amorphous oxide with a metal composition of In:Ga:Zn = 1:2:1, H on metal at interstitial H (charge -1) | r²SCAN (remark: such values missed their lab check, which had only other elements; a learned potential made the glass; most sites include a lasting rearrangement of the glass; most sites probably have a lower form) | ²H C_Q magnitude (mean of 31 sites) 0.066 MHz | ²H quadrupole coupling e²qQ/h (C_Q), smallest magnitude among 31 sites 0.031 MHz | upper end of the range of ²H C_Q magnitudes at 31 sites 0.102 MHz | 1σ variation over 31 sites in the unsigned ²H NMR quadrupolar coupling C_Q 0.016 MHz | mean magnitude of the nuclear quadrupole coupling constant C_Q of ²H over the 7 sites bonded to 1 Ga 0.075 MHz | mean ²H abs(C_Q), 11 sites bonded to 1 Ga and 1 Zn 0.061 MHz
amorphous InGaZnO4 with 6.9 OH/nm², band of the bend of OH bonded to Ga and In (the higher in wavenumber of 2 such; one mode per cell) at the reacting site after the step O-H* + TiCl4 → O-TiCl3* + HCl, cell area 1.2 nm² | r2SCAN+rVV10 (remark: not checked against measurements; one small patch, and a learned potential made the glass; the product may have lower forms) | IR band intensity per simulation cell (electric field along the surface normal) 0.3 km/mol
cubic ruthenium monosilicide (RuSi) (space group Pm-3m), vanadium atom occupying a Ru lattice site, chemical-potential range limited by precipitation of the pure elements or by vacancies forming spontaneously, without other compounds as competing phases | RPBE on r2SCAN geometries (remark: not checked against measurements; the lone guest isn't fully relaxed) | heat of solution of bulk vanadium at the Ru-rich limit 0.28 eV | heat of solution of bulk vanadium at the Si-rich limit -0.19 eV
an intermediate of the gas-phase ligand exchange ZrCl4 + BBr3 → ZrBrCl3 + BBr2Cl, singlet, with both the old and the new bonds | ωB97X-D3(BJ) | B–Cl distance (bond formed in the reaction) 1.87 Å | B-Cl Mayer bond order (bond formed by the reaction) 0.96
amorphous oxide with a metal composition of In:Ga:Zn = 1:1:2, O atom (neighbours Ga at 1.91 Å (which has 4 O), Zn at 1.94 Å (4 O), Zn at 1.99 Å (3 O), Zn at 2.13 Å (4 O); 2.28 Å from the defect) at an O vacancy (charge +2; the missing O was bonded to 1 Ga and 3 Zn; nearest metals Zn at 2.2 Å, Zn at 2.3 Å, Zn at 2.3 Å, Ga at 2.7 Å and Zn at 3.2 Å) | HSE06 ΔSCF on r2SCAN geometries (remark: not checked against measurements; a learned potential made the glass; without the cell's charged background, about 0.2 eV higher per unit of positive charge) | EB(O 1s) − ⟨EB(O 1s, defect-free film)⟩ 0.74 eV
(111) face of bare aluminum, ordered monolayer of the alcohol C4H10O (R-OH → RO* + ½ H2, R = butyl), 4.15 molecules/nm², 2 per cell | BEEF-vdW on rev-vdW-DF2 geometries (remark: not checked against measurements; a thicker slab binds a little more weakly) | monolayer formation energy per molecule from the uncoated substrate and the vapor (negative values favorable) -1.18 eV
V_O near the a-La2O3/a-SiO2 interface, z = 6.0 Å into a-SiO2 (z = 0 at interface 1), bonding neighbors: 2 Si | TASK (remark: one site in one model; the same calculation in HSE06 missed its lab check) | Hubbard U of the defect level, U_eff, with q = +1 as the middle charge state -0.20 eV | Hubbard U of the defect level, U_eff, with q = 0 as the middle charge state 6.31 eV | Hubbard U of the defect level, U_eff, with q = -1 as the middle charge state -1.92 eV
SiH3SiH2SiH2 on Si-terminated tetragonal MoSi2(112) in the presence of preadsorbed iodine (5.6 × 10¹⁴ atoms/cm²), surface cell area 1.24 nm² | rev-vdW-DF2 (remark: the surface itself rearranges; the layer rearranges into a higher form than its reference, and a lower one may exist; the search may have missed a lower arrangement of the layer) | minimum Si-Si bond length between adsorbate and surface 2.38 Å | max. Si-H bond length (adsorbate) 1.51 Å | maximum Si-Si bond length within the adsorbate 2.36 Å
H3PO4-induced rupture of the Zn–O bond of Zn(OH)(H2O)2–OSn(OH)3 in aqueous medium (cluster representing an oxide of In, Ga, Zn or Sn, like IGZO or ITO), 3 additional explicit waters, etchant concentration 1 mol/L, via initial coordination of the entering group to the metal | LC-ωPBE-D3(BJ)/SMD//B3LYP-D4 (remark: this method missed its lab check; includes the metal's uptake of water; the metal may hold too few waters; forms with a further bridge, which can be much lower, were left out) | Gibbs free energy of association of the separated reactants into the reactant complex at 25 °C -134.1 kJ/mol | Gibbs free energy of the intermediate (bond intact, new non-water ligand on the metal) relative to the separated reactants at 25 °C -132.1 kJ/mol | Gibbs free energy of TS2 (Zn–O bond cleavage) relative to the separated reactants at 25 °C -120.6 kJ/mol | relative free energy of the product complex (PC) at 25 °C, with the sum of the isolated reactants set to zero -125.8 kJ/mol
transition state of the gas-phase addition Mo((CH3)3CN)2Cl2 + BH3 → MoH(BH2NC(CH3)3)((CH3)3CN)Cl2, spin multiplicity 1, reaction step 2/2 | ωB97X-D3(BJ) | magnitude of the imaginary vibrational frequency 280 cm-1 | length of the additional Mo-B bond between the two reactants 2.34 Å | Mayer bond order of the additional Mo–B bond between the two reactants 0.36 | length of the additional Mo-H bond between the two reactants 2.27 Å | Mayer bond order of the additional Mo–H bond between the two reactants 0.14 | Hirshfeld fragment charge (first reactant) 0.04 e
cubic trimolybdenum silicide (Mo3Si) (space group Pm-3n), Bi diffusing by the vacancy mechanism, substituting for Mo, as a complex with a vacant Mo site | r²SCAN (remark: not checked against measurements) | Eb(solute–vacancy), with Eb > 0 for attraction 2.25 eV
diamond-cubic Ge (space group Fd-3m), interstitial Pt, neutral, 1e20 defects/cm³ | HSE06 (partly with r2SCAN force constants) + T-matrix and Boltzmann transport (remark: the same calculation in r2SCAN missed its lab check; from a small supercell, whose images affect the defect strongly; rough, as an atom is too loosely held to be harmonic) | κ_lat at room temperature with boundary scattering (L = 20 nm) 6.31 W/m-K | κ_lat at room temperature with boundary scattering (L = 100 nm) 11.0 W/m-K | κ_lat at room temperature with boundary scattering (L = 1000 nm) 16.2 W/m-K